DFT results

compound  case  method  remark  result
amorphous hafnium strontium lanthanum oxide (Hf0.51Sr0.34La0.15O1.585)  -  r2SCAN+rVV10  a learned potential made the glass  minimum thermal conductivity at 300 K (Cahill-Pohl model) 0.72 W/mK; Cahill-Pohl minimum thermal conductivity at high temperature 0.78 W/mK; longitudinal sound velocity 4.23 km s⁻¹; S-wave velocity 2.18 km s⁻¹
a-La2Hf2O7  Y-for-La substitution, ⟨…⟩ over sites  HSE06  this method missed its lab check; a learned potential made the glass; only 3 of 6 sites gave a value  ε_vert(+1→0) − E_VBM 2.23 eV; unrelaxed charge transition level, energy below E_CBM, +1 → 0 in the +1 geometry 3.10 eV